Calculated properties

## amorphous In-Ga-Zn-O (In:Ga:Zn = 5:1:6), In atom (bonded to 6 O; 3.74 Å from the defect) at an O vacancy (charge +2; the missing O was bonded to 1 In and 3 Zn; nearest metals Zn at 2.2 Å, In at 2.3 Å, Zn at 2.3 Å, Zn at 2.9 Å and Zn at 3.7 Å)
LAK on r2SCAN geometries results
remark: such values missed their lab check, which had only other elements; a learned potential made the glass; includes a lasting rearrangement of the glass; the sign means little, as η is near 1
¹¹⁵In C_Q: -146 MHz